H_i near the Al2O3/In0.5Ga0.5As(110) interface, 0.1 Å into the amorphous Al2O3 from interface 2, the lower (110) face of In0.5Ga0.5As against Al2O3, bonded to 1 As at charge +1, bonded to 1 As at charge -1; r²SCAN (remark: one site in one model; one charge is only metastable; not converged with the cell's size; the same calculation in HSE06 missed its lab check); E(+1/-1) − E_V, with E_V of In0.5Ga0.5As: 0.20 eV; E(0/-1) − E_V, with E_V of In0.5Ga0.5As: -0.66 eV
an As vacancy near the interface of pseudomorphic In0.5Ga0.5As on InP(001), 9.6 Å into the In0.5Ga0.5As from interface 2, at a site bonded to 2 Ga + 2 In; TASK (remark: one site in one model; one charge is only metastable; the defect moves or rebonds away from this site; not converged with the cell's size; the same calculation in HSE06 missed its lab check); E(-1/-3) − E_V, with E_V of In0.5Ga0.5As: 1.02 eV; E(-2/-3) − E_V, with E_V of In0.5Ga0.5As: 0.94 eV